* ordered NbSe1.5Te0.5 [P3m1]: PBE+D3(BJ) (remark: doubtful: the average over energy may be far from the value at the Fermi level itself, and can even change the other way) average DOS within approximately ±0.4 eV of the Fermi level 0.732 states/eV per atom
* Co3NiSi4 [R3]: PBEsol average DOS within approximately ±0.4 eV of the Fermi level 0.345 states/eV per atom
* rock salt vanadium monocarbide, substitutional Ti impurity at the vanadium site (Ti_V), doped with 6.25% titanium: PBEsol average DOS within approximately ±0.4 eV of the Fermi level 0.524 states/eV per atom
* Sn6C5Ge [P3m1], substitutional N impurity at the C site (N_C) (site 2 of 5), doped with 20% nitrogen: r2SCAN (remark: doubtful: the average over energy may be far from the value at the Fermi level itself, and can even change the other way) average DOS within approximately ±0.4 eV of the Fermi level 0.264 states/eV per atom
* HfMoSi2C4 [P3m1], neutral Si vacancy (V_Si) (site 1 of 2), supercell size: 32 atoms: r2SCAN average DOS within approximately ±0.4 eV of the Fermi level 0.318 states/eV per atom
* ordered Zr0.5Ti0.5N [R-3m], substitutional W impurity at the Ti site (W_Ti), 1/7 substitution: PBEsol average DOS within approximately ±0.4 eV of the Fermi level 0.407 states/eV per atom
* RuCoAl2 [Fm-3m], substitutional Cd impurity at the Al site (Cd_Al), 1/16 substitution: PBEsol (remark: doubtful) average DOS within approximately ±0.4 eV of the Fermi level 0.574 states/eV per atom
* LaCuGa3 [I4mm], neutral La vacancy (V_La), supercell size: 25 atoms: LDA average DOS within approximately ±0.4 eV of the Fermi level 0.395 states/eV per atom
* rock-salt YBi [Fm-3m], neutral Bi vacancy, 32-atom cell: PW91 average DOS within approximately ±0.4 eV of the Fermi level 0.274 states/eV per atom
* TiRuGe [P4/nmm], Zn substituting for Ge, 1 in 8: PBEsol average DOS within approximately ±0.4 eV of the Fermi level 0.584 states/eV per atom
* δ-Pd2Al3 [P-3m1], neutral Pd vacancy (V_Pd), supercell size: 30 atoms: r2SCAN average DOS within approximately ±0.4 eV of the Fermi level 0.256 states/eV per atom
* lanthanum monosilicide [Cmcm], substitutional Zr impurity at the La site (Zr_La) (15-fold site), doped with 12.5% zirconium: PBE average DOS within approximately ±0.4 eV of the Fermi level 0.692 states/eV per atom